Computed values

spinel CdIn2O4 (Fd-3m), V_Cd^0 center, supercell size: 28 atoms, reference: pure elements by PBE -> defect formation energy 5.45 eV
Zn3Ta2O8 (C2/c), neutral O vacancy (site 4 of 4), 26-atom cell, from the pure elements by PBE (remark: doubtful: it includes the strain energy of another functional's geometry) -> defect formation energy 4.80 eV